Formula & Symmetry & System & Method & Calculated bandgap [eV] \\
\hline
Mo3Se2Te6W & P3m1, trigonal & - & rVV10 & 0.22 \\
CdSeTeZn & Pm, monoclinic & -1% isotropic strain within the (001) plane & HSE06@PBE & 1.35 \\
Cs2PtC2 & P-3m1 & +4.5% uniaxial strain along [0001] & DFT-PBEsol & 1.57 \\
CuNi2Sn & F-43m, cubic & at p = 8 GPa & DFT-PBE & 0.00 \\